[DFT-r2SCAN] B at the Σ7 (21-30)[0001] symmetric tilt grain boundary in hcp Ru, 1.64 solute atoms per nm² (remark: this method missed its lab check): strongest-binding-site segregation energy, relative to the most stable site in bulk Ru (negative if bound) = -1.95 eV
[HSE06 (partly with r2SCAN force constants) + T-matrix and Boltzmann transport] m-HfO2, B(Hf) defect, B relaxed into a vacancy–B_i-like complex with q = -1, phonon–electron scattering omitted, directional avg. (remark: the same calculation in r2SCAN missed its lab check on dopants that give free carriers; the defect's scattering is probably a little low; the host's anharmonic force constants fit less well than usual): phonon thermal conductivity at room temperature and a defect density of 1 × 10¹⁷ cm⁻³ = 13.1 W/(m K), lattice thermal conductivity (LTC) with 1 × 10^18 defects/cm^3 at room temperature = 13.0 W/(m K), 300 K lattice thermal conductivity at a defect density of 1E19 cm-3 = 12.6 W/(m K), lattice thermal conductivity at room temperature for a defect concentration of 1 × 10²⁰ cm⁻³ = 9.84 W/(m K), lattice thermal conductivity at room temperature for a defect concentration of 1 × 10²¹ cm⁻³ = 4.72 W/(m K)
[PBEsol on HSE06 geometries] InGaZnO4 in P2/m, Hf on In's site next to interstitial O, Ga and Zn ordered in rows, charge +2, spin 1/2, on the In site with 6 O at a mean 2.19 Å, about Cs symmetry, nucleus: Ga with 5 O at 1.86 to 2.22 Å, 2.22 Å from the atom with the most spin: e²qQ/h for ⁶⁹Ga = 20.2 MHz, Voronoi atomic spin population ρ = -0.001 electrons
[r2SCAN+rVV10] a rearranged form of hydroxylated hexagonal La2O3(0001), with OH, after replacing 0.8 OH per nm² by Cl, 1.20 nm² cell: number of severed backbonds in the slab cell = 0.0